| Crystal | Symmetry | System | Method | Remark | Result |
|---|---|---|---|---|---|
| YSc4AlN6 | P4mm, No. 99 | -2% equibiaxial strain in (001) | MACE-MPA-0 (machine-learned potential) | - | volume 11.6 Å³ per atom |
| Cs2AgInCl6 double perovskite | Fm-3m | - | PBEsol | - | lowest optical phonon at the zone centre (negative if imaginary) 35.80 cm⁻¹; birefringence (extraordinary less ordinary index) 0.000 |
| NbSSe | - | freestanding sheet, uniaxially strained in-plane by +1.5%, normal to a shortest lattice vector, remaining dimensions unchanged | RPBE+SOC | - | calculated band gap 0.00 eV |
| Fe5CdO8 | F-43m | at 6 GPa | PBE | - | lattice constant a 8.525 Å; density 5.572 g/cm³; mean distance to the nearest neighbour 1.977 Å; shortest distance from Cd to its first shell of neighbours 2.089 Å; longest distance from Cd to its first shell of neighbours 2.089 Å; change in volume -3.500 % |
| HfSSe | C2/m | - | PBE+D3(BJ) | - | lowest optical phonon at the zone centre (negative if imaginary) 55.10 cm⁻¹ |
| TaSbS5 | Pm, No. 6 | - | PBEsol | doubtful: it relaxed to a cell whose proportions differ from the given one's by over 8% | volume 30.0 Å³ per atom |
| LiMnRhO4 | Imma, No. 74 | - | PBEsol | - | hole mass (harmonic mean over directions) 1.457 m_e; largest spin moment on one atom 2.447 μB |
| WTa3SeTe7 | Pm | - | MS2 | - | density of states within about 0.4 eV of the Fermi level 0.516 states/eV per atom |
| Sr2ZrRuO6 | C2/m, No. 12 | +3% uniaxial deformation along [100] | PBE | - | density of states within about 0.2 eV of the Fermi level 0.281 states/eV per atom; spin polarisation near the Fermi level -99.31 %; largest spin moment on one atom 1.095 μB; energy relative to the unstrained cell 6.597 meV/atom; uniaxial stress, positive in tension 5.406 GPa |
| La3Ni3P7 | Amm2, No. 38 | - | PBE | - | volume 17.3 Å³ per atom |
| Co3Sn3Si | Cm, No. 8 | +1% equibiaxial strain in (001) | r2SCAN | - | density of states within about 0.2 eV of the Fermi level 0.551 states/eV per atom; energy relative to the unstrained cell 1.836 meV/atom; mean in-plane stress, positive in tension 1.697 GPa |
| MgCuZn2O4 | P3m1, No. 156 | using the MgCdZn2O4 cell parameters | WC | - | magnetic moment 0.07 μB per atom |